DFT results

- α-cristobalite SiO₂(101) surface with 4.9 single silanol groups per nm², surface O atom (bonded to H and Si, and to Zn of the adsorbate; donating an H bond to O; level with the adsorbate-free surface's top heavy atom; one of 2 alike) beside intact adsorbed ZnCl2, adsorption density 0.61 nm⁻²: HSE06 ΔSCF on r2SCAN+rVV10 geometries (remark: its lab check passed, but had no case like this) O 1s core ionization energy (relative to the vacuum level of the surface with no adsorbate, calibrated using one experimental peak) 539.22 eV, O 1s relative binding energy (substrate line set to zero) 1.27 eV